DFT results

| compound | symmetry | method | long-wavelength refractive index | ion-clamped dielectric constant | n(589 nm) | double refraction at long wavelengths | birefringence value (Δn) at λ = 589 nm | direct absorption edge (α = 1 μm⁻¹) [eV] |
|---|---|---|---|---|---|---|---|---|
| K3CeBi2Se6 | #12 | r²SCAN+rVV10 shifted to the HSE06 gap | 2.42 | 5.87 | 2.55 | 0.177 | 0.217 | 4.31 |